Calculated properties

r²SCAN with independent particles and HSE06's gap, where absorption reaches 1 per μm predicts that Cu$_{12}$Ga$_5$Al$_7$S$_{24}$ [P1] (gap: HSE06, wavelength: 589, thickness: 500) has a photon energy at which the absorption coefficient reaches 1 μm⁻¹ of 2.88 eV.
HSEsol predicts that PdSb$_{32}$O$_{47}$ [P1] has a calculated band gap of 2.21 eV.